Simulation summary

| Crystal | Functional | Result |
|---|---|---|
| SiO2(100) [I-42d] with a cubic MgAg(100) overlayer | r²SCAN+rVV10 | shortest interatomic distance across the interface 1.95 angstrom |
| orthorhombic Al4CO4(010) with a tetragonal IrO2(101) overlayer | r²SCAN+rVV10 | shortest interatomic distance across the interface 1.77 angstrom; interface dipole barrier 0.31 eV |
| tetragonal HfSiO4(101) with a hexagonal Ti3AlC2(0001) overlayer | r²SCAN+rVV10 | shortest interatomic distance across the interface 2.06 angstrom; interface dipole barrier 2.53 eV |
| SiO2(101) [I-42d] with a cubic Ti3AlC(111) overlayer | r²SCAN+rVV10 | shortest interatomic distance across the interface 1.77 angstrom |